DFT results

crystal, space group, functional, calculated smallest valence-to-conduction band separation at the same k-point [eV], calculated band gap with SOC [eV], density [g/cm³], energy above the lowest-energy combination of other phases [meV atom⁻¹]
YInS3, "Pnma, #62", HSE, 2.65, 2.64, 4.52, 68